Computed values

Task: estimate the PBE result for trigonal CuAlTe2 [P3m1, No. 156] (under biaxial strain of -1% in the (0001) plane).
Answer: volume 28 Å^3/atom

Q: What does r2SCAN give for orthorhombic AuCoPO4 [Cmcm, No. 63]?
A: The maximum site-projected spin moment is 2.730 μ_B.

Q: What does SevenNet-l3i5 (machine-learned potential) give for tetragonal KLaIrO4 [I4mm, No. 107]?
A: The lowest zone-center optical phonon frequency (negative if imaginary) is 59.82 1/cm.

Q: What does PBE give for orthorhombic CaMgAsBr [Pmm2, No. 25] (remark: without LO-TO splitting)?
A: The top zone-centre optical mode is 333 1/cm.

Q: What does vdW-DF-cx give for MnCl2 [C2/m] (-1% uniaxial strain along [100])?
A: The calculated E_g is 1.8 eV.

Task: estimate the PBE result for gray antimony (Sb) (+1.5% uniaxial deformation along [0001]).
Answer: lowest zone-center optical phonon frequency (negative if imaginary) 109.1 1/cm

Task: estimate the SevenNet-0 (machine-learned potential) result for monoclinic NaHHf2O5 [Cm, No. 8].
Answer: volume 13 Å^3/atom

Task: estimate the LDA result for Hf3ZrO8 [C2/m] (-2% biaxial strain in the (001) plane).
Answer: cell parameter a 9.386 Å, b 6.255 Å, cell length c 4.913 Å, ρ 8.689 g/cm3, mean nearest-neighbour distance 2.054 Å and min. O–1NN distance 2.052 Å

Q: What does LDA give for tetragonal Sn3MgO4 [P4mm, No. 99]?
A: The hole eff. mass (directional harmonic avg.) is 0.985 m0.

Q: What does PBEsol give for TaSbO5 [I4mm]?
A: The volume is 19 Å^3/atom.

Task: estimate the PBE+D3(BJ) result for Ga2SeS [P-6m2] (P-6m2 order with 33% unlike pairs).
Answer: cell parameter a 3.694 Å, cell length c 15.60 Å, ρ 4.511 g/cm3 and mean nearest-neighbour distance 2.417 Å

Task: estimate the PBEsol result for a sheet of W4S3O5 (remark: doubtful).
Answer: ionization energy 5.3 eV

Q: What does GLLB-SC give for rhombohedral Li8HfO6 [R-3, No. 148] (+2% uniaxial deformation along [0001])?
A: The effective mass of electrons is 0.68 m0.

Q: What does PBE give for rhombohedral AuAgZn6 [R-3m, No. 166] (remark: doubtful)?
A: The electronic DOS in a window of about ±0.2 eV centered on the Fermi energy is 0.220 states/eV per atom.

Q: What does LAK give for AlInGa2O6 [P-3m1]?
A: The calculated E_g is 3.1 eV.

Q: What does PBEsol give for trigonal GeSi4C5 [P3m1, No. 156]?
A: The effective mass of electrons is 0.33 m0.

Task: estimate the rev-vdW-DF2 result for ZrTaSe2Te2 [P-6m2] (on the lattice of WTaSe2Te2).
Answer: calculated E_g 0.0 eV

Q: What does PET-OMAD-S (machine-learned potential) give for trigonal WMo2N3 [P-3m1, No. 164]?
A: The polycrystalline shear modulus in the Voigt-Reuss-Hill approximation is 205.2 GPa, the Young's modulus (Voigt–Reuss–Hill average) is 515.7 GPa, the C11 is 536.8 GPa, the C12 is 244.3 GPa, the C13 is 238.0 GPa and the C33 is 682.3 GPa.

Q: What does PET-OMat-S (machine-learned potential) give for rhombohedral GaAlAsSb [R3m, No. 160] (under biaxial strain of +1% in the (0001) plane)?
A: The total energy per atom referenced to zero strain is 1.851 meV per atom and the average of the two in-plane principal stresses (tension taken as positive) is 1.070 GPa.

Q: What does PBE give for Nb2W2Mo [C2/m]?
A: The electronic DOS in a window of about ±0.2 eV centered on the Fermi energy is 0.506 states/eV per atom.

Q: What does SevenNet-l3i5 (machine-learned potential) give for cubic NaLuPd6O8 [Pm-3, No. 200]?
A: The volume is 12 Å^3/atom.

Task: estimate the PBEsol result for delta-WN [P-6m2].
Answer: basal-plane ρλ 5.421 10⁻¹⁶ Ω m² and ρλ product along [001] 4.838 10⁻¹⁶ Ω m²

Q: What does revPBE give for a sheet of ReSSe (keeping the WSSe lattice)?
A: The electronic DOS in a window of about ±0.2 eV centered on the Fermi energy is 1.101 states/eV per atom.

Task: estimate the PW91 result for tetragonal Pb2TiSnO6 [P4/mmm, No. 123] (remark: doubtful: it includes the strain energy of another functional's geometry).
Answer: enthalpy of formation -1.8 eV/atom

Task: estimate the PBE result for a sheet of Pb2SSe (uniaxial strain of +2% in the sheet plane, transverse to the shortest primitive vector, no Poisson relaxation).
Answer: mean nearest-neighbour distance 2.757 Å, geometric thickness (center to center of the outermost atoms) 2.803 Å, min. S–1NN distance 2.697 Å and longest S–X distance (X = first-shell neighbor) 3.350 Å

Task: estimate the r2SCAN result for L10 NiPd.
Answer: electronic DOS in a window of about ±0.2 eV centered on the Fermi energy 1.408 states/eV per atom, average Fermi velocity 3.023 10⁵ m/s, spin polarization around the Fermi energy -82.39 % and maximum site-projected spin moment 0.934 μ_B

Task: estimate the PBEsol result for hexagonal Hg3B2Ge3C2 [P-6m2, No. 187].
Answer: electronic DOS in a window of about ±0.2 eV centered on the Fermi energy 0.284 states/eV per atom

Q: What does MACE-MPA-0 (machine-learned potential) give for wurtzite GaAs (under biaxial strain of +1% in the (10-10) plane)?
A: The total energy per atom referenced to zero strain is 1.819 meV per atom and the average of the two in-plane principal stresses (tension taken as positive) is 1.207 GPa.

Q: What does PET-OMAD-S (machine-learned potential) give for trigonal Mg3S2Te [P3m1, No. 156]?
A: The volume is 26 Å^3/atom.

Q: What does PBE give for rhombohedral LiScF4 [R-3m, No. 166] (shear strain of +1.5% between the [0001] and [1-100] directions)?
A: The total energy per atom referenced to zero strain is 0.263 meV per atom and the stress in shear is 0.496 GPa.

Q: What does RPBE give for trigonal Cd3ZnS2Se2 [P3m1, No. 156]?
A: The calculated lowest direct bandgap is 0.948 eV.

Task: estimate the PBEsol result for MgCdTe2 [I-42d] (+1% uniaxial strain along [001]).
Answer: ε_s 10